Within DD-PBE0 on HSE06 geometries, interstitial Co in monoclinic HfO2 in P21/c (charge +3, spin 1, about Ci symmetry, nucleus: Co with 4 O at 1.82 to 1.84 Å and 2 Hf at 2.59 Å, part of the defect and with the most spin) is found to have a Voronoi atomic spin population ρ of 1.866 electrons.

The Cl–S complex (Cl_i–S_Si) in elemental silicon (Si) (charge 0, spin 1/2, about Cs symmetry, nucleus: Si with 3 Si at 2.30 to 2.31 Å, with the most spin) was studied in hybrid DFT (HSE06), where its Voronoi atomic spin population ρ equals 0.439 electrons, its integrated s spin density inside the atomic PAW sphere equals 0.013 electrons and its spin-up minus spin-down p occupation in the atom's PAW sphere equals 0.162 electrons.

Interstitial C in 4H-SiC in P63mc (4H polytype, charge -1, spin 1/2, about Cs symmetry, nucleus: Si with 4 C at 1.78 to 1.90 Å, 1.78 Å from the atom with the most spin, the lower in isotropic coupling's size of 2 such) was studied in r²SCAN on HSE06 geometries, where its Voronoi atomic spin population ρ equals 0.007 electrons.

Within r²SCAN on HSE06 geometries, the O–Mg complex (O_N–Mg_Si) in beta-trisilicon tetranitride (charge +1, spin 1, on the N site with 3 Si at a mean 1.74 Å, about C1 symmetry, nucleus: Si with 4 N at 1.71 to 1.74 Å, 1.74 Å from the atom with the most spin) is found to have a Voronoi atomic spin population ρ of -0.002 electrons.

Within hybrid DFT (HSE06), the Si–Li complex (Si_Ga–Li_Zn) in indium gallium zinc oxide (InGaZnO4) in P2/m (Ga and Zn ordered in rows, charge +1, spin 1/2, about C1 symmetry, nucleus: Si with 4 O at 1.64 to 1.68 Å, part of the defect, 5.08 Å from the atom with the most spin) is found to have a Voronoi atomic spin population ρ of 0.000 electrons.

Within r²SCAN on HSE06 geometries, the vacancy–P complex (Vac_Si–P_Si) in zinc blende SiGe in F-43m (an ordered alloy, charge 0, spin 1/2, about C1 symmetry, nucleus: P with 4 Ge at 2.38 to 2.44 Å, part of the defect, 4.58 Å from the atom with the most spin) (remark: the ground state is unsure) is found to have a Voronoi atomic spin population ρ of 0.003 electrons.

Within r²SCAN on HSE06 geometries, Nb on Si's site in α-quartz SiO2 in P3221 (charge 0, spin 1/2, about C2 symmetry, nucleus: Si with 4 O at 1.61 Å, 3.22 Å from the atom with the most spin, mean of 2 alike) is found to have a Voronoi atomic spin population ρ of 0.002 electrons.

A Hf vacancy defect in hafnium orthosilicate (HfSiO4) in I41/amd (charge +1, spin 1/2, about C1 symmetry, nucleus: Hf with 8 O at 2.05 to 2.38 Å, 2.34 Å from the atom with the most spin) was studied in r²SCAN on HSE06 geometries (remark: the state is in doubt), where its Voronoi atomic spin population ρ equals -0.011 electrons.